First-principles data

HSE06 run on rhombohedral MgLa2SnO6 [#148] finished: lowest q = 0 optical phonon frequency ν_opt (minus sign if imaginary) = -40.07 cm^-1
HSE06 run on tetragonal ScCo2BSi [#107] finished: lowest q = 0 optical phonon frequency ν_opt (minus sign if imaginary) = 221.6 cm^-1
rigid-ion Morse (force field) run on cubic Ca3GeO5 [#215] finished: lowest q = 0 optical phonon frequency ν_opt (minus sign if imaginary) = 136.5 cm^-1
PET-MAD-S 1.6+D3(BJ) (machine-learned potential) run on trigonal ordered GaTe0.125Se0.875 [#156], -1.5% uniaxial deformation along [11-20] finished: lowest q = 0 optical phonon frequency ν_opt (minus sign if imaginary) = 11.71 cm^-1